Computed values

rocksalt scandium arsenide (space group Fm3̄m) | DFT-r2SCAN | calculated density: 4.85 g/cm3 | ΔE vs. competing phases: -410 meV per atom | total DOS at the Fermi energy: 0.11 per eV per atom